Computed values

PBEsol predicts that CsAuS3 [C2/c] has a static k value of 8.9.

PET-OMAD-S (machine-learned potential) gives RbLiMgS2 [I-4m2] (remark: without LO-TO splitting) an ω_max(Γ) of 413 cm⁻¹.

PBEsol predicts that Sn4CdS3Se2 [I4mm] has a formation energy of -0.46 eV atom⁻¹.

r2SCAN+D3(BJ) predicts that BI3 [P6_3/m] (remark: without LO-TO splitting) has an ω_max(Γ) of 686 cm⁻¹.

HSE06 gives Cd2Mg3ZnS6 [P1] (remark: doubtful: it includes the strain energy of another functional's geometry) a mixing energy relative to CdZn2S3 and CdMg2S3 in the Cc structure of 2.541 meV/atom.

r2SCAN gives VAu3 [Pm-3m] (remark: without LO-TO splitting) an ω_max(Γ) of 168 cm⁻¹.

vdW-DF3-opt1 gives ScAuS2 [R-3m] a formation energy of -1.32 eV atom⁻¹.

r2SCAN predicts that AgCuSc2Se4 [I-42m] has a static k value of 9.9.